Calculated properties

Within HSE06, hexagonal DyH3 is found to have a Seebeck coefficient along a at zero doping and T = 300 K of 25 uV/K, a Seebeck coefficient along a at zero doping and T = 600 K of 16 uV/K, a Seebeck coefficient along a at zero doping and T = 900 K of 13 uV/K, a Sc (undoped, 300 K) of 94 uV/K, a Sc (undoped, 600 K) of 63 uV/K and a Sc (undoped, 900 K) of 51 uV/K.
Holes in Sn2OF5 (C2/m) was studied in HSE06 + SOC, where its maximum power factor per unit relaxation time (PF/τ) at 300 K equals 19 ×10¹⁰ W/(m K² s), its maximum power factor per unit relaxation time (PF/τ) at 600 K equals 28 ×10¹⁰ W/(m K² s) and its maximum power factor per unit relaxation time (PF/τ) at 900 K equals 30 ×10¹⁰ W/(m K² s).
Bi2Sn2Te5 (P-3m1) was studied in HSE06 + SOC, where its S (undoped, 300 K) equals 130 uV/K, its S (undoped, 600 K) equals 108 uV/K and its S (undoped, 900 K) equals 91 uV/K.
Within HSE06 + SOC, holes in Y4C7 (P21/c) is found to have a Seebeck coefficient (1e+18 cm⁻³ doping, 900 K) of 645 uV/K, a Seebeck coefficient (1e+19 cm⁻³ doping, 900 K) of 476 uV/K, a Seebeck coefficient (1e+20 cm⁻³ doping, 900 K) of 285 uV/K and a Seebeck coefficient (1e+21 cm⁻³ doping, 900 K) of 125 uV/K.
Rb2WBr6 (C2/m) was studied in r²SCAN+U+rVV10, where its root-mean-square displacement of Rb along one axis at 0 K equals 0.062 Å, its root-mean-square displacement of W along one axis at 0 K equals 0.037 Å and its root-mean-square displacement of Br along one axis at 0 K equals 0.056 Å.
Within r2SCAN, Zn2Ti2SnO7 (Cmcm) (remark: has imaginary modes) is found to have a maximum imaginary frequency in the phonon spectrum (given as negative) of -28 cm^-1, a phonon cut-off frequency ν_max of 839 cm^-1 and a highest LO phonon frequency at Γ of 839 cm^-1.
Within r2SCAN, La2Cu2GeSi (P-6m2) is found to have a plasma energy ħω_p of 2.1 eV, a ⟨v_F²⟩^(1/2) of 0.39 ×10⁶ m/s, an Allen–Dynes logarithmically averaged phonon energy of 13 meV, an Allen–Dynes root-mean-square phonon frequency ω2 of 16 meV, a λ⟨ω²⟩ of 57 meV² and a phonon energy at 50% of the integrated e-ph coupling strength λ of 13 meV.
Within r2SCAN, SrCu2O3 (Cmmm) is found to have a mean linear thermal expansivity at 100 K of 5.8 ppm/°C, a mean linear thermal expansivity at 200 K of 9.9 ppm/°C, a mean linear thermal expansivity at 300 K of 11.5 ppm/°C, a mean linear thermal expansivity at 400 K of 12.3 ppm/°C, a mean linear thermal expansivity at 500 K of 12.7 ppm/°C and a mean linear thermal expansivity at 700 K of 13.0 ppm/°C.
Holes in TaTc (Pm-3m) was studied in HSE06 + SOC, where its Seebeck coefficient (1e+18 cm⁻³ doping, 300 K) equals 4 uV/K, its Seebeck coefficient (1e+19 cm⁻³ doping, 300 K) equals 4 uV/K, its Seebeck coefficient (1e+20 cm⁻³ doping, 300 K) equals 4 uV/K and its Seebeck coefficient (1e+21 cm⁻³ doping, 300 K) equals 4 uV/K.
Within r²SCAN+U, NiAsO3 (P1) is found to have a heat of formation of -1.34 eV/atom.
Within HSE06 + SOC, Au3SnP7 (P21/m) is found to have an intrinsic S at T = 300 K (DOS scattering model) of -347 uV/K, an intrinsic S at T = 600 K (DOS scattering model) of -260 uV/K and an intrinsic S at T = 900 K (DOS scattering model) of -180 uV/K.
o-Zr3N4 was studied in r2SCAN, where its phonon cut-off frequency ν_max equals 779 cm^-1, its average phonon frequency equals 370 cm^-1, its ΘD from the first moment of the phonon DOS equals 710 K, its largest frequency gap in the phonon band structure equals 0 cm^-1, its phonon zero-point energy EZP equals 68.8 meV per atom and its cV(298 K) equals 0.399 J/(g K).